Task: estimate the DFT-r2SCAN result for V_O + F near the interface of a-SiO2 on a-InGaZnO4 (1.6 Å into the a-SiO2 from interface 1) (remark: one site in one model; includes a wider rearrangement of the stack; not checked against measurements).
Answer: Eb(F) referenced to F interstitial 3.8 Å inside a-SiO2, bound > 0, EF = EV of a-InGaZnO4 2.55 eV, binding energy (positive if bound) relative to interstitial F 3.8 Å into the amorphous SiO2, Fermi level at mid-gap of amorphous InGaZnO4 2.55 eV and Eb (positive if bound) vs. interstitial F 3.8 Å into amorphous SiO2, EF at the conduction band minimum of amorphous InGaZnO4 2.55 eV